DFT results

When the reaction RuCp2* → Ru(Cp)* + (Cp)* on Ru(0001) precovered with 10.1 O per nm² (A = 1.59 nm²) is calculated with rev-vdW-DF2 (remark: this method missed its lab check on clean surfaces' barriers; DFT didn't follow the whole path), the saddle-point energy with respect to the gaseous reactant is 1.17 eV.

We ran DD-PBE0 on HSE06 geometries on Rh on Ga's site in InGaZnO4 (P2/m) (Ga and Zn ordered in rows, charge +1, spin 1/2, about Cs symmetry, nucleus: O with 1 Ga at 1.89 Å, 1 Rh at 1.93 Å and 1 Zn at 2.06 Å, 1.93 Å from the atom with the most spin, mean of 2 alike) and found that its isotropic ¹⁷O hyperfine constant A_iso is -44.9 MHz, its ¹⁷O anisotropic HFCC A_aniso (A∥ = A_iso + 2A_aniso) is -17.1 MHz, its ¹⁷O quadrupole coupling constant is 7.90 MHz and its integrated spin magnetization in the atom's Voronoi volume is 0.096 electrons.

When SiH3OC(CH3)(CHC(CH3)(O))* → SiH2OC(CH3)(CHC(CH3)(O))* + H* on Mo(110) is calculated with RPBE//rev-vdW-DF2 (remark: it probably has a faster way to split), the saddle-point energy with respect to the gaseous reactant is -2.29 eV.

When Hf1 Re2 (No. 194) (structure optimized with r2SCAN) is calculated with r2SCAN + Boltzmann transport with a constant mean free path (remark: not checked against measurements), the transverse orbital magnetoresistance Δρ/ρ at Bλ = 100 T nm (averaged over three axes) is 0.93 %, the transverse orbital magnetoresistance Δρ/ρ at Bλ = 1000 T nm (averaged over three axes) is 31 %, the ordinary (orbital) longitudinal magnetoresistance averaged over three axes at a field–mean-free-path product of 100 T nm is 0.29 % and the ordinary (orbital) longitudinal magnetoresistance averaged over three axes at a field–mean-free-path product of 1000 T nm is 6.0 %.

We ran ωB97M-V/SMD//B3LYP-D4 on the aqueous oxidation of the Si-Ge bond of SiH2(OH)-GeH3 (a cluster model of SiGe) by H2O2 (3 further explicit waters, etchant at 1 mol/L, multistep oxidation) (remark: this method missed its lab check; in ωB97M-V/SMD it lies below a neighboring minimum, so is no barrier from that side) and found that its free energy of TS1 with respect to the isolated reactants at 25 °C (Si–O formation with 2 H transfers) is 76.6 kJ/mol and its free energy of the second transition state (2 hydrogen transfers) with respect to the isolated reactants at 25 °C is 75.8 kJ/mol.

When a free-standing (100) film of 6 cation layers cut from monoclinic (P21/c) Hf0.5Zr0.5O2 (Hf and Zr in alternate planes, bare) is calculated with HSE06 on r2SCAN+rVV10 geometries (remark: not checked against measurements; the k-mesh can miss a band edge), the energy from the valence band maximum to the vacuum level (average of both surfaces) is 8.25 eV, the electron affinity averaged over both surfaces is 3.20 eV and the calculated electronic band gap (counting any surface states) is 5.05 eV.

We ran r2SCAN-D4//ωB97X-D3(BJ) on the gas-phase dissociative ionization e⁻ + P(NMe2)3 → P(NMe2)2 + NMe2⁺ + 2 e⁻ (remark: not checked against measurements; a ground state's spin is unsure; the ion is taken intact, though it has a lower isomer) and found that its thermochemical threshold at 0 K is 11.21 eV.

When one Mo atom on free-standing monolayer 1H-MoS2 with one S vacancy in the upper face, at 2% biaxial tension is calculated with HSE06+rVV10 on r2SCAN+rVV10 geometries (remark: not checked against measurements; the top is a crossing of two electronic states), the penetration barrier from above, relative to the landing site is 2.82 eV and the Eb(bottom→top) through the sheet, referenced to the landing site is 0.99 eV.

When the ligand transfer F* + AlH(CH3)2 → H* + AlF(CH3)2, which hands H to a top Zr atom (originally bonded to 6 F) on β-phase ZrF4(100) (cell area 1.54 nm²) is calculated with transition-state theory on ωB97M-V//r2SCAN+rVV10 (remark: r2SCAN+rVV10 missed its lab check on barriers; a higher saddle may lie on the way; a lower path may exist; the products lie above the transition state), the log10 of the unimolecular rate constant in s⁻¹ at 150 °C, adsorbed state to transition state is 6.7, the log10 of the unimolecular rate constant in s⁻¹ at 250 °C, adsorbed state to transition state is 7.8 and the log10 of the unimolecular rate constant in s⁻¹ at 350 °C, adsorbed state to transition state is 8.5.

When tetrakis(dimethylamido)hafnium adsorbed on a full inhibitor layer of aniline (bound by aniline + OH* → C6H6N* + H2O; 4.2 per nm²) on amorphous HfO2 with 6.7 OH per nm² (1.19 nm² cell) is calculated with HSE06-D3(BJ)//r2SCAN+rVV10 (remark: not checked against measurements; one patch of a glass that a learned potential made), the non-dissociative adsorption energy (negative if bound) is -0.80 eV.

When MoCl5 adsorbed on a full inhibitor layer of (dimethylamino)trimethylsilane (bound by SiMe3(NMe2) + H* → SiC3H9* + C2H7N; 2.8 per nm²) on a-SiO2 with a surface OH coverage of 4.1 per nm² (supercell area of 1.45 nm²) is calculated with transition-state theory on optB88-vdW//r2SCAN+rVV10 (remark: not checked against measurements; one patch of a glass that a learned potential made; the slab has a lower form; with estimated vibrations), the common logarithm of k_des in s⁻¹ for the molecularly adsorbed species leaving intact at 250 °C is 10.6, the common logarithm of k_des in s⁻¹ for the molecularly adsorbed species leaving intact at 400 °C is 12.0 and the common logarithm of k_des in s⁻¹ for the molecularly adsorbed species leaving intact at 550 °C is 12.8.

When AlH(CH3)Cl adsorbed on Al-terminated Al3Ta(110) is calculated with rev-vdW-DF2 (remark: this method missed its lab check), the adsorption energy ΔE_ads (exothermic negative) is -2.00 eV and the formation energy taking Al(s), CH4(g), HCl(g) and H2(g) as the reference states is -2.03 eV.

We ran DFT-r2SCAN on interstitial H near the interface of monoclinic ZrO2(001) on amorphous SiO2 (4.7 Å into the monoclinic ZrO2 from interface 1, bonded to 1 O at charge +1, bonded to 3 Zr at charge -1) (remark: one site in one model; shallow levels aren't counted) and found that its lowest-formation-energy charge state at the VBM of monoclinic ZrO2 is 1 e and its stable q for EF = CBM of monoclinic ZrO2 is -1 e.

We ran RPBE//rev-vdW-DF2 on SiH2Cl on Rh(211) (remark: the same calculation in rev-vdW-DF2 missed its lab check; a bond is so stretched that an adsorbate may be little more than its pieces; some starts fell apart, so it may be short-lived) and found that its formation energy referenced to gas-phase SiH4, HCl and H2 is -2.26 eV.

When the gas-phase dissociative ionization e⁻ + MnMe(CO)3 → Mn(CO)3⁺ + CH3 + 2 e⁻ is calculated with PBE0-D3(BJ)//ωB97X-D3(BJ) (remark: not checked against measurements; a ground state's spin is unsure), the thermochemical threshold at 0 K is 8.54 eV.

We ran r2SCAN+rVV10 on SiCl4 on F-terminated wurtzite ZnO(10-10), 11.9 F per nm² (coverage 0.75 per nm², reacted: split into SiCl3 (on O) and Cl (on Zn), 1 Si-Cl bond opened) (remark: not checked against measurements; the surface is metastable, as it has a lower form; other products may be lower) and found that its energy change on reactive adsorption of the gas-phase molecule (negative if exothermic) is -1.74 eV.

We ran DFT-r2SCAN on F interstitial at the asymmetric Σ75 (3 -4 0)/(2 -11 10) grain boundary in fcc Cu (misorientation 52.2°) (site 1 of 62, sorted from most to least stable with an ML potential, 1.04 solute atoms nm⁻²) (remark: not checked against measurements) and found that its energy change on moving the solute from its most stable site in bulk Cu to this site (negative if bound) is -1.32 eV.

When the gas-phase dissociation ZrH3(SH) → ZrH2(SH) + H is calculated with B2GP-PLYP-D3(BJ)//ωB97X-D3(BJ) (remark: not checked against measurements), the BDE(0 K) is 2.98 eV.

When the gas-phase dissociation GeEtCl⁻ → GeEt + Cl⁻ is calculated with ωB97M-V//ωB97X-D3(BJ) (remark: not checked against measurements), the 0 K dissociation energy is 1.62 eV.

We ran DD-PBE0 on HSE06 geometries on B on Si's site next to P on Si's site in beta-Si3N4 (P63/m) (charge +1, spin 1/2, about C1 symmetry, nucleus: Si with 4 N at 1.71 to 1.82 Å, 1.82 Å from the atom with the most spin) (remark: the isotropic part lacks core polarization) and found that its ²⁹Si isotropic hyperfine coupling constant is 26.0 MHz and its ²⁹Si anisotropic hyperfine parameter b (with A∥ = a + 2b) is 0.29 MHz.

We ran PBEsol on HSE06 geometries on an interstitial Zr atom (Zr_{i}) in diamond cubic Si (charge +1, spin 3/2, about Td symmetry, nucleus: Si with 4 Si at 2.34 to 2.36 Å, 4.54 Å from the atom with the most spin, mean of 12 alike) and found that its integrated spin magnetization in the atom's Voronoi volume is 0.016 electrons.

We ran DFT-PBEsol on tetragonal HfO2:Al,Nb (P42/nmc, 6.25% Al and 6.25% Nb relative to all cations) (coherent with the (001) plane of the polar phase at +2% biaxial strain, in its own most stable orientation, one SQS supercell (Hf28Al2Nb2O64)) (remark: not checked against measurements; the tetragonal cell is distorted, and is tetragonal only on average) and found that its pseudocubic short-axis length is 5.017 Å, its intermediate axis length of the pseudocubic unit cell is 5.080 Å and its largest pseudocubic lattice parameter is 5.335 Å.

When the electron-impact fragmentation of Fe(CO)3(NH3) gas into the anion Fe(CO)3⁻ and the cation NH3⁺ is calculated with PBE0-D3(BJ)//ωB97X-D3(BJ) (remark: not checked against measurements; a ground state's spin is unsure), the thermochemical threshold at 0 K is 9.68 eV.

We ran transition-state theory on RPBE//r2SCAN+rVV10 on the etch step (*Ge)2(*GeH)SiH + H2O(g) → (*Ge)2SiH(OH) + *GeH2 (H2O breaking the Si-Ge dimer bond) on Si0.5Ge0.5(100)-(2×1) with its dimer atoms each bearing one H (Si site with initial d(Si–H) = 1.49 Å and d(Si–Ge) = 2.38, 2.39, 2.44 Å, 1.22 nm² supercell) (remark: r2SCAN+rVV10 missed its lab check on barriers; one random arrangement of the alloy) and found that its common logarithm of the reaction frequency per free site in s⁻¹ at 25 °C, gas supplied at 1 Torr is -20.2, its common logarithm of the reaction frequency per free site in s⁻¹ at 250 °C, gas supplied at 1 Torr is -10.4 and its common logarithm of the reaction frequency per free site in s⁻¹ at 600 °C, gas supplied at 1 Torr is -5.0.

When the oxidative addition reaction RhCl(CO) + CH4 → RhH(CH3)Cl(CO) in the gas phase is calculated with ωB97M-V//ωB97X-D3(BJ) (remark: this method missed its lab check on activation energies), the activation enthalpy ΔH‡ at 298 K for the singlet pathway from isolated reactants is 13.0 kJ/mol.

When an adlayer of atomic I on Ni-terminated δ-Ni2Si(100) (axes b < a < c) (1.05 nm² cell) is calculated with RPBE//rev-vdW-DF2 (remark: not checked against measurements; at best metastable in rev-vdW-DF2; a forced packing, past saturation), the average formation energy per adsorbate at a coverage of 8.6 nm⁻², relative to gas-phase I2 is -0.40 eV.

We ran PBEsol + Boltzmann transport with a constant mean free path on AuPb3 (I-42m) (r2SCAN structure) (remark: not checked against measurements) and found that its transverse orbital magnetoresistance Δρ/ρ at Bλ = 100 T nm (averaged over three axes) is 6.1 %, its transverse orbital magnetoresistance Δρ/ρ at Bλ = 1000 T nm (averaged over three axes) is 110 %, its ordinary (orbital) longitudinal magnetoresistance averaged over three axes at a field–mean-free-path product of 100 T nm is 3.4 % and its ordinary (orbital) longitudinal magnetoresistance averaged over three axes at a field–mean-free-path product of 1000 T nm is 40 %.

When a Ga atom (neighbours O at 1.83, 1.89 and 1.89 Å; H at 1.62 Å; nearest metal Zn at 3.13 Å; 1.62 Å from the defect) at an O vacancy holding one H (charge -1; as H on metal; the missing O was bonded to 1 In, 1 Ga and 1 Zn; nearest metals Ga at 1.8 Å, Zn at 2.1 Å, In at 2.7 Å, In at 3.0 Å and Zn at 3.0 Å) in amorphous 5:1:6 indium-gallium-zinc oxide is calculated with r2SCAN ΔSCF (remark: not checked against measurements; a learned potential made the glass; it may ionize in a larger cell; metals trap two of the electrons, and in HSE06 such forms are almost never as stable as charge +1; includes a lasting rearrangement of the glass; without the cell's charged background, about 0.2 eV higher per unit of positive charge), the Ga 2p core-level shift (CLS) from the mean Ga binding energy in the pristine film is 0.52 eV.

We ran r2SCAN-D4//ωB97X-D3(BJ) on the gas-phase dissociative ionization e⁻ + GeCl2(PH3) → GeCl2⁺ + PH3 + 2 e⁻ (remark: not checked against measurements) and found that its thermochemical threshold at 0 K is 10.44 eV.

We ran transition-state theory on PBE0-D3(BJ) on the gas-phase reaction BH2(OSiMe3) → BH + SiMe3(OH) (remark: not checked against measurements; the saddle lies below the separated products) and found that its log10 of the first-order rate coefficient at the high-pressure limit, in s⁻¹, at 200 °C is -38.6, its log10 of the first-order rate coefficient at the high-pressure limit, in s⁻¹, at 300 °C is -28.7 and its log10 of the first-order rate coefficient at the high-pressure limit, in s⁻¹, at 400 °C is -21.8.

When the reaction Al(C2H5)* + 2 F* → Al vacancy + AlF2(C2H5)(g) at a top Al atom (originally bonded to 5 F) on glassy AlF3 (cell area 1.39 nm²) is calculated with rev-vdW-DF2//r2SCAN+rVV10 (remark: not checked against measurements; one site of one small amorphous model), the desorption energy (E_des) of the etch product is 3.58 eV.

When HF-induced splitting of SiF3-OSi(OH)F2 (SiO2 model cluster) at its Si–O bond under aqueous conditions (3 additional explicit water molecules, 1 M etchant, associative mechanism) is calculated with LC-ωPBE-D3(BJ)/SMD//B3LYP-D4 (remark: this method missed its lab check), the Gibbs energy change ΔG for forming the prereaction complex from the separated reactants at 25 °C is 20.6 kJ/mol, the G(TS1) − G(separated reactants) for Si–F bond formation with H transfer at 25 °C is 25.4 kJ/mol, the ΔG(INT1, adduct) at 25 °C relative to separated reactants is -10.9 kJ/mol, the Gibbs energy at 25 °C of the second transition state, where the silicon–oxygen bond forms, referenced to infinitely separated reactants is 10.9 kJ/mol, the second-intermediate free energy referenced to the free reactants (adduct, 25 °C) is 6.4 kJ/mol and the Int3 adduct free energy vs. free reactants (25 °C) is -5.7 kJ/mol.